Pt2InSb (Pmma, orthorhombic) / r²SCAN / lowest principal resistivity ρ_min at room temperature (phonon scattering only): 8.48 micro-ohm cm / resistivity anisotropy ρ_max/ρ_min: 2.14 / phonon contribution to the resistivity at 77 K (Ziman formula, r2SCAN meta-GGA): 2.52 micro-ohm cm / r2SCAN relative temperature coefficient of the electron-phonon resistivity, d(ln ρ)/dT, at room temperature: 0.345 % per K / electron transport lifetime τtr at room temperature (Drude model, r2SCAN): 12.0 fs / Drude plasma frequency calculated with r2SCAN: 5.78 eV
Zr2AsTe2 (R-3m, rhombohedral) / GGA-PBEsol / lowest principal resistivity ρ_min at room temperature (phonon scattering only): 31.91 micro-ohm cm / resistivity anisotropy ρ_max/ρ_min: 2.23 / resistivity due to phonon scattering at 77 K, calculated with Ziman's formula: 6.31 micro-ohm cm / phonon-limited (1/ρ)(dρ/dT) at room temperature: 0.36 % per K / τ_Drude(300 K): 9.1 fs / DFT-PBEsol intraband plasma frequency: 3.70 eV
LaRh2Si2 (I4/mmm) / GGA-PBEsol / lowest principal resistivity ρ_min at room temperature (phonon scattering only): 18.10 micro-ohm cm / resistivity anisotropy ρ_max/ρ_min: 2.03 / square-wire resistivity ρ (w = 8 nm, T = 300 K): 26.0 micro-ohm cm
zirconium thallium carbide MAX phase / GGA-PBEsol / lowest principal resistivity ρ_min at room temperature (phonon scattering only): 10.11 micro-ohm cm / resistivity anisotropy ρ_max/ρ_min: 5.97 / resistivity due to phonon scattering at 77 K, calculated with Ziman's formula: 1.97 micro-ohm cm / phonon-limited (1/ρ)(dρ/dT) at room temperature: 0.39 % per K / τ_Drude(300 K): 24.3 fs / DFT-PBEsol intraband plasma frequency: 3.79 eV